Simulation summary

| crystal | system | theory | remark | min. N-Si bond distance [angstrom] | distance from N to its farthest bonded Si neighbor [angstrom] |
|---|---|---|---|---|---|
| amorphous Si3N4 with 4.3 NH2 and 4.3 NH per nm² | surface N atom (bonded to 3 Si; 3.2 Å below the surface's top heavy atom) | r2SCAN+rVV10 | one small patch, and a learned potential made the glass; the surface is metastable, as it has a lower form | 1.71 | 1.73 |